Crystal  Symmetry  Theory  Result
Nb4Ni2N  Fd-3m, #227  DFT-r2SCAN  calculated E_g 0.0 eV
MgNiIrSn  I-4m2, #119  DFT-r2SCAN  Mg-site V_zz -0.66 ×10²¹ V/m²; Mg quadrupolar asymmetry parameter η_Q 0.00; absolute value of the nuclear quadrupole coupling constant of magnesium 3.19 MHz; position of the highest-frequency peak in the magnesium NQR spectrum 0.958 MHz; Ni-site V_zz -0.72 ×10²¹ V/m²; Ni quadrupolar asymmetry parameter η_Q 0.00